Simulation summary

With r²SCAN, we obtain for PtSbAs in P21/c a volume of 21 Å³/atom. With r²SCAN, we obtain for TaNb6Mo2 in C2/m a field gradient Vzz (Ta) of -5.07 ×10²¹ V/m², a field gradient's asymmetry (Ta) of 0.39, a quadrupole coupling size (Ta) of 389 MHz, a highest NQR line (Ta) of 82.0 MHz, a field gradient Vzz (Mo) of -1.19 ×10²¹ V/m² and a field gradient's asymmetry (Mo) of 0.61. Calculations on Ag6CuF12 in P-1 with r2SCAN+U yield an energy above hull of 21 meV/atom and a density of 5.78 g/cm³. Calculations on Fr4Pd(PO4)2 in P-1 with r²SCAN yield an electron mass (at 12° from [10−1]) of 21 m_e. Calculations on stannite copper manganese tin sulfide with r²SCAN yield a mean spins with what they induce (Mn) of 5 μB. With r²SCAN, we obtain for HfZr2In3 in Cmmm an elastic constant (C44) of 84.5 GPa, an elastic constant (C55) of 84.8 GPa and an elastic constant (C66) of 60.9 GPa. With r²SCAN, we obtain for Gd2Mn3Sb4S12 in P-1 an elastic constant (C11) of 97.2 GPa, an elastic constant (C12) of 26.0 GPa, an elastic constant (C13) of 24.1 GPa, an elastic constant (C22) of 73.5 GPa, an elastic constant (C23) of 28.9 GPa and an elastic constant (C33) of 83.3 GPa. Calculations on calcium thiosilicate (Ca2SiS4) in P21/m with HSE06 yield a calculated least direct gap of 3.85 eV and a calculated band gap with spin-orbit coupling of 3.54 eV. Calculations on Y3Bi2S in P-3m1 with r2SCAN+rVV10 yield a nearest neighbours (Y–S) of 2.87 Å and a nearest neighbours (Y–Bi) of 3.10 Å. With r²SCAN, we obtain for TiTaAlC in P-6m2 a field gradient Vzz (Ti) of 1.86 ×10²¹ V/m², a field gradient's asymmetry (Ti) of 0.00, a quadrupole coupling size (Ti) of 11.1 MHz, a highest NQR line (Ti) of 2.38 MHz, a field gradient Vzz (Ta) of 12.7 ×10²¹ V/m² and a field gradient's asymmetry (Ta) of 0.00. Calculations on LaEuPd4Si4 in P4/mmm with r²SCAN yield a states at the Fermi level per eV per atom of its element (La 5d) of 0.74, a states at the Fermi level per eV per atom of its element (La 4f) of 0.061, a states at the Fermi level per eV per atom of its element (Eu 5d) of 0.70, a states at the Fermi level per eV per atom of its element (Eu 4f) of 1.16, a states at the Fermi level per eV per atom of its element (Pd 4d) of 0.36 and a states at the Fermi level per eV per atom of its element (Si 3p) of 0.44. Calculations on GaCrTe3 in Pnma with HSE06 yield a calculated band gap of 0.7 eV.